DFT results

## tetragonal Cd$_2$ZnSi$_2$O$_7$ (space group P-42$_1$m, #113)
r2SCAN meta-GGA results
electron band mass: 0.35 mₑ